formula; case; functional; calculated gap of the thin slab with its surface states (before the step) [eV]; highest occupied level of the slab (before the step, relative to vacuum) [eV]; lowest unoccupied level of the slab (before the step, relative to vacuum) [eV]; calculated gap of the thin slab with its surface states (at the transition state) [eV]; calculated gap of the thin slab with its surface states (after the step, with any gaseous product gone) [eV]; highest occupied level of the slab (after the step, with any gaseous product gone, relative to vacuum) [eV]
α-cristobalite SiO2(101) with 4.9 Si-H per nm²; etch step (*O)3SiH + HF(g) + H2O(g) → (*O)2SiHF + *OH + H2O(g) (HF breaking the Si-O back bond, with H2O as the proton's relay), cell area 1.63 nm²; HSE06-D3(BJ)//r2SCAN+rVV10; 8.43; -8.94; -0.51; 7.31; 8.08; -8.73